ωB97M-V/SMD//B3LYP-D4 predicts that the second transition state in the aqueous cleavage of the Si-N bond of Si(NH2)(OH)2-NH2 (a cluster model of silicon nitride) by HO2⁻ (keeping its O-O bond) (3 further explicit waters, etchant at 1 mol/L, associative path; at this point: 2 H transfers) has a Si(central)–N(leaving) Wiberg index of 0.55, an intrinsic atomic orbital partial charge on the central silicon atom of 1.78 e and an IAO-derived partial atomic charge on the N being displaced of -0.91 e.
r2SCAN with half a core hole gives an O atom (of a hydroxyl; neighbours Ga at 1.90 Å (which has 4 O), Ga at 1.95 Å (5 O); H at 1.002 Å; 1.0 Å from the defect) at interstitial H (charge +1; as a hydroxyl; nearest metals Ga at 2.2 Å, Ga at 2.4 Å, Ga at 2.5 Å, In at 2.9 Å and Ga at 3.3 Å) in amorphous In-Ga oxide (In:Ga = 1:2) (remark: such values missed their lab check; a learned potential made the glass) an E_onset(with defect) − E_onset(without defect) for the same atom's O K-edge absorption of 1.48 eV and an O K-edge XAS centroid shift vs. the same atom in the defect-free structure of 1.01 eV.
rev-vdW-DF2 gives a 4-layer stack of H-MoTe2 in AbA BcB AbA BcB stacking (sites lettered from the bottom, anions in capitals) (remark: not checked against measurements; sensitive to the choice of valence shells) a binding energy per interface between layers of 22.77 meV Å⁻².
r²SCAN gives the recoil ejection of MgF2 from the surface of MgO(100) with 2 F substituted for each O at 0.7 per nm², from the bare surface (MgF2 incl. shared ligands, outward surface-normal kick, 4 Mg-O, 5 F-Mg surface bonds, Mg 1.41 Å below the top atom, 1.41 nm² cell, 0 K) a mean Bader charge on the bonded O neighbors before the kick of -1.66 e.